First-principles data

cubic CsK₂Sb, start: r²SCAN by G₀W₀@r2SCAN → minimum direct G0W0 band gap (r2SCAN starting point) 2.23 eV, lowest direct bandgap relative to the fundamental bandgap (one-shot GW from r2SCAN) 0.00 eV; vs experimental value: band gap 1.0 eV (cubic, p-type photocathode)